First-principles data

When TiSe2 (P-3m1) is measured, the density is 5.26 g/cm³ (hexagonal). When 1T-TiSe2 is calculated with optB86b-vdW, the calculated density is 5.30 g/cm^3, the E_hull (compound itself excluded from the hull) is -32 meV/atom and the total DOS at the Fermi energy is 0.32 per eV per atom. We ran r2SCAN on Mn3Pd7 (#12) and found that its calculated density is 10.15 g/cm^3, its E_hull (compound itself excluded from the hull) is 8 meV/atom, its cohesive energy per atom is 4.25 eV per atom and its total DOS at the Fermi energy is 0.52 per eV per atom.